{"compound": "lanthanum platinum indium silicide La₂Pt₄InSi₃", "space_group": "P4̄m2", "system": "+2% (001) biaxial strain, out-of-plane dimension fixed", "method": "DFT (r2SCAN)", "density of states within about 0.2 eV of the Fermi level [states/eV per atom]": 0.474, "energy relative to the unstrained cell [meV/atom]": 13.91, "mean in-plane stress, positive in tension [GPa]": 5.349}
{"compound": "magnesium titanate", "space_group": "P4mm", "experimental value": "MgTiO3 (R-3): band gap 3.7 eV (298 K)", "method": "r²SCAN+D3(BJ)", "calculated band gap [eV]": 3.4}
{"compound": "rubidium sodium cadmium telluride RbNaCdTe₂", "space_group": "P2/m", "method": "BLYP", "calculated band gap [eV]": 1.5}
{"compound": "hafnium niobium tin sulfide Hf₂NbSnS₈", "space_group": "P2/m", "system": "under uniaxial strain of +1% in the [001] direction", "method": "r²SCAN+D3(BJ)", "longest distance from Nb to its first shell of neighbours [Å]": 2.495, "mean transverse strain [%]": -0.184}
{"compound": "lead magnesium sulfide Pb₂MgS₃", "space_group": "I4/mmm", "method": "DFT (PBEsol)", "formation energy [eV per atom]": -0.8}
{"compound": "In₄Al₂NAs₅", "space_group": "P3m1", "system": "external pressure of 3 GPa", "method": "PET-OMat-S (machine-learned potential)", "volume [Å³ per atom]": 24}
{"compound": "Ti3TaIn2C2", "space_group": "P3m1", "method": "HISS+SOC", "volume [Å³ per atom]": 15}
{"compound": "Sc₂SSe₂", "space_group": "R3m", "method": "DFT (LDA)", "electron effective mass [electron masses]": 0.58}
{"compound": "intermetallic Ti₄CoNiAl₅", "space_group": "Pm", "system": "under biaxial strain of -2% in the (010) plane", "method": "BLYP", "density of states within about 0.4 eV of the Fermi level [states/eV per atom]": 0.618}
{"compound": "Ag₂AlGaSSe₃", "space_group": "P1", "method": "DFT (r2SCAN)", "volume [Å³ per atom]": 24}
{"compound": "C₂H₆Zn", "space_group": "P2₁/c", "method": "HSE06+D3", "remark": "doubtful", "hole mass (harmonic mean over directions) [m_e]": 2.779}
{"compound": "RbSc₅Te₄Se₄", "space_group": "Cm", "system": "under biaxial strain of +1.2% in the (001) plane", "method": "CHGNet 0.3.0+D3(BJ) (machine-learned potential)", "energy relative to the unstrained cell [meV/atom]": 0.860, "mean in-plane stress, positive in tension [GPa]": 0.407}
{"compound": "intermetallic LuCo₂Ni", "space_group": "P4/mmm", "method": "DFT (LDA)", "calculated band gap [eV]": 0.0}
{"compound": "MnS₆F₂", "space_group": "C2/m", "system": "↑↓↑↓ spin stacking of (010) planes", "method": "r²SCAN+rVV10", "volume [Å³ per atom]": 18}
{"compound": "Ba₂TlSbO₆", "space_group": "Fm3̄m", "system": "under biaxial strain of -4.5% in the (001) plane", "method": "hybrid DFT (HSE06)", "volume [Å³ per atom]": 14}
{"compound": "intermetallic Co₂Mn", "space_group": "I4/mcm", "method": "DFT (PBEsol)", "volume [Å³ per atom]": 11}
{"compound": "intermetallic NiCu₇", "space_group": "I4/mmm", "method": "LAK", "density of states within about 0.2 eV of the Fermi level [states/eV per atom]": 0.361}
{"compound": "intermetallic Fe₂PtAu₃Ir₂", "space_group": "Pmmm", "system": "under biaxial strain of -1.6% in the (010) plane", "method": "PBEsol+DMFT", "largest lasting moment of a d shell in the paramagnet [μB]": 2.761, "largest instantaneous moment of a d shell [μB]": 2.928}
{"compound": "manganese zinc fluoride MnZnF₄", "space_group": "Pnc2", "method": "r²SCAN+rVV10", "remark": "not the ground state", "formation energy [eV per atom]": -2.8}
{"compound": "intermetallic Na₂Hg₂CaBi₂", "space_group": "R3̄m", "method": "vdW-DF-C09", "calculated band gap [eV]": 0.0}
{"compound": "Mg6Pd2AlGa", "space_group": "Pmm2", "system": "+1% uniaxial strain along [010], other dimensions held", "method": "vdW-DF-cx", "density of states within about 0.2 eV of the Fermi level [states/eV per atom]": 0.368}
{"compound": "barium lanthanum manganese sulfide BaLaMn₂S₅", "space_group": "P4/mmm", "system": "external pressure of 2 GPa", "method": "hybrid DFT (HSE06)", "largest spin moment on one atom [μB]": 4.130}
{"compound": "TlCrF6", "space_group": "R-3", "system": "+1.5% biaxial strain in the (0001) plane", "method": "DFT (PBEsol)", "volume [Å³ per atom]": 14}
{"compound": "Cs₂HAuBr₆", "space_group": "I4/mmm", "method": "DFT (r2SCAN)", "remark": "doubtful", "hole mass (harmonic mean over directions) [m_e]": 1.555}